O2 adsorbed on Si0.5Ge0.5(100)-(2×1), with one Cl on each dimer atom, coverage 0.82 per nm², intact | RPBE-D3//r²SCAN+rVV10 (remark: not checked against measurements; one random arrangement of the alloy; at best metastable, as a reacted form is lower in r2SCAN+rVV10; a bond of the surface opens) | adsorption energy (negative if bound): -0.39 eV
Mo(110) with 3.6 Cl/nm² on the terrace, etch step *MoCl + *Cl → MoCl2(g) (the Mo is an adatom, and takes Cl from the terrace), in-plane supercell area: 1.12 nm2 | transition-state theory on RPBE//r²SCAN+rVV10 (remark: not checked against measurements; a lower path may exist; the products lie above the transition state) | log10 of the rate constant of crossing the barrier in s⁻¹ (25 °C): -2.1 | log10 of the rate constant of crossing the barrier in s⁻¹ (250 °C): 4.3 | log10 of the rate constant of crossing the barrier in s⁻¹ (600 °C): 7.8
hydroxylated m-HfO₂(1̄11) with terminal and bridging OH coverages of 2.3 and 2.3 nm⁻², surface Hf atom (bonded to 6 O and H, and to C of the adsorbate; 1.8 Å below the adsorbate-free surface's top heavy atom) beside the adsorbed product of the step O-H* + Hf(MeCp)2Me(OMe) → O-Hf(MeCp)Me(OMe)* + MeCpH, surface concentration Γ = 0.76 nm⁻² | HSE06 ΔSCF on r²SCAN+rVV10 geometries (remark: its lab check passed, but had no case like this; its calibration, in a metal, may not carry over; the product may have lower forms; less sure for a transition metal in a compound) | core-level Hf 4f7/2 binding energy (from the vacuum level of the adsorbate-free surface, calibrated to one measured line): 21.46 eV
gaseous ZrOI2, name: diiodooxozirconium | ωB97M-V//ωB97X-D3(BJ) (remark: not checked against measurements; probably a little low, as the bonds to iodine come out too short) | vertical electron affinity: 2.08 eV | anion vertical detachment energy: 2.34 eV
vacancy-compensated Ba-doped Hf₀.₅Zr₀.₅O₂ (monoclinic, P21/c) with 3.12% Ba on cation sites and 1.56% vacancies on O sites, -3% biaxial strain relative to the polar phase's (001) plane, lowest-energy orientation for this phase, one Zr₁₆Hf₁₅BaO₆₃ SQS cell | HSE06 on r²SCAN+rVV10 geometries (remark: not checked against measurements) | theoretical band gap (counting any defect levels): 5.3 eV
reaction Ta((CH3)3CN)(N(CH3)2)* → Ta(N(CH3)2)* + (CH3)3CN* on Al-terminated Al3Ta(110) | r²SCAN+rVV10//rev-vdW-DF2 (remark: this method puts whole depositions too far uphill) | reaction energy (each species adsorbed separately): 1.07 eV
gallium nitride (GaN), Fe-for-Ga substitution complexed with a Ga vacancy defect (FeGa–VGa), charge -2, spin 3, about C1 symmetry, nucleus: Ga with 4 N at 1.86 to 1.98 Å, 3.13 Å from the atom with the most spin, mean of 2 alike | r²SCAN on HSE06 geometries (remark: the isotropic part lacks core polarization; in a test radical the isotropic part was over 25% off the all-electron value) | isotropic ⁶⁹Ga hyperfine coupling a: 15.7 MHz | axial ⁶⁹Ga hyperfine coupling b (A∥ = a + 2b): 1.53 MHz
copper(I) oxide (Cu₂O) (Pn3̄m), Mg-for-Cu substitution (MgCu), q = +1 | r²SCAN (remark: such values missed their lab check) | initial-state O 1s binding-energy shift from the perfect crystal (mean over 2 atoms 1.7 Å from the defect's centre): 0.03 eV | initial-state O 1s binding-energy shift from the perfect crystal (mean over 2 atoms 2.5 Å from the defect's centre): 0.68 eV
threefold-coordinated Si with two C and one N neighbours and an unpaired dangling bond, near the nitrided SiO2/4H-SiC(11-20) interface, 0.7 Å from interface 2, 4H-SiC side | HSE (remark: one site in one model; this method failed its lab check) | vertical level above valence band of 4H-SiC (charge 0 to -1): 3.52 eV | relaxation energy after the vertical transition (charge 0 to -1): 0.75 eV | vertical level above valence band of 4H-SiC (charge -1 to 0): 1.83 eV | relaxation energy after the vertical transition (charge -1 to 0): 0.93 eV | mass-weighted displacement ΔQ between the charge states (0/-1): 1.7 amu^½ Å
isolated neutral Ne–Hf atom pair, lowest-lying state found, measured from the free-atom dissociation limit | scalar-relativistic ωB97M-V (remark: not checked against measurements; lacks spin-orbit coupling, which matters here) | interaction energy (1.4 Å apart): 13.47 eV | interaction energy (1.5 Å apart): 8.784 eV | interaction energy (1.6 Å apart): 5.822 eV | interaction energy (1.8 Å apart): 2.674 eV | interaction energy (2 Å apart): 1.316 eV | interaction energy (2.2 Å apart): 0.733 eV
amorphous InGaZnO₄ (a-InGaZnO₄), Zn atom (bonded to 4 O; to 5 O without the defect; 3.59 Å from the defect) at an O vacancy holding two H (charge +2; as one H on metal and a hydroxyl; the missing O was bonded to 3 In; nearest metals In at 2.0 Å, In at 2.1 Å, In at 2.3 Å, Zn at 3.1 Å and In at 3.2 Å) | r²SCAN (remark: not checked against measurements; a learned potential made the glass; without the cell's charged background, about 0.2 eV higher per unit of positive charge; with the core hole its sign may differ) | initial-state Zn 1s binding-energy shift (relative to its element's mean in the defect-free film): 0.12 eV | initial-state Zn 1s binding-energy shift (relative to the same atom without the defect): 0.40 eV
gaseous ZrCl3I⁻, doublet, anion of: trichloroiodozirconium | ωB97X-D3(BJ) | Zr-Cl distance (center to ligand): 2.412 Å | Zr-I distance: 2.766 Å | smallest Cl-Zr-Cl angle: 102 degrees | largest Cl-Zr-Cl angle: 127 degrees | smallest Cl-Zr-I angle: 101 degrees | largest Cl-Zr-I angle: 124 degrees
isolated neutral N–Ga atom pair, lowest-lying state found, central collision (b = 0), energy in the centre-of-mass frame | scalar-relativistic MP2 (remark: not checked against measurements) | distance of closest approach (at 1 eV): 1.445 Å | distance of closest approach (at 3 eV): 1.324 Å | distance of closest approach (at 10 eV): 1.174 Å | distance of closest approach (at 30 eV): 0.994 Å | distance of closest approach (at 100 eV): 0.758 Å | distance of closest approach (at 300 eV): 0.557 Å
the reaction CH2CCH2* → CH2CCH* + H* on Ir(111) | harmonic transition-state theory on r²SCAN+rVV10//rev-vdW-DF2 (remark: the same calculation in rev-vdW-DF2 missed its lab check on barriers) | log10 of the forward rate constant in s⁻¹ (200 °C): 10.0 | log10 of the forward rate constant in s⁻¹ (300 °C): 10.5 | log10 of the forward rate constant in s⁻¹ (400 °C): 10.8 | log10 of the backward rate constant in s⁻¹ (300 °C, per site at unit coverages): 7.8 | log10 of the reaction probability per collision from the gas (300 °C): 0.0
bare Ru(0001), reaction HfCp(NMe2)3 → Hf(C5H5)(NMe2)2* + NMe2* (HfCp(NMe2)3 = (cyclopentadienyl)tris(dimethylamido)hafnium) at a full inhibitor layer of C6H6 (bound by C6H6 → C6H6*; 2.5 per nm²), 1.57 nm² cell, gas at 10 Pa | transition-state theory on optB88-vdW//r²SCAN+rVV10 (remark: not checked against measurements; includes a rearrangement of the surface; the inhibitors move aside, over an unknown barrier; with estimated vibrations) | log10 of the rate constant of the reaction from the adsorbed state in s⁻¹ (250 °C): -13.1
amorphous In-Zn oxide (In:Zn = 1:2), Zn atom (bonded to 4 O; to 5 O without the defect; 3.75 Å from the defect) at an O vacancy holding one H (charge -1; as H on metal; the missing O was bonded to 1 In and 3 Zn; nearest metals In at 1.9 Å, Zn at 1.9 Å, Zn at 2.3 Å, Zn at 2.4 Å and Zn at 3.6 Å) | r²SCAN (remark: not checked against measurements; a learned potential made the glass; it may ionize in a larger cell; metals trap two of the electrons, and in HSE06 such forms are almost never as stable as charge +1; without the cell's charged background, about 0.2 eV higher per unit of positive charge; with the core hole its sign may differ) | initial-state Zn 1s binding-energy shift (relative to its element's mean in the defect-free film): 0.09 eV | initial-state Zn 1s binding-energy shift (relative to the same atom without the defect): -0.04 eV